CuAu-ordered In₀.₅Ga₀.₅Sb (+2% isotropic strain within the (001) plane) was studied in DFT-PBEsol, where its lattice constant a equals 4.552 Å, its lattice constant c equals 6.201 Å, its density equals 5.531 g/cm³, its mean distance to the nearest neighbour equals 2.726 Å, its shortest distance from Sb to its first shell of neighbours equals 2.696 Å and its longest distance from Sb to its first shell of neighbours equals 2.815 Å.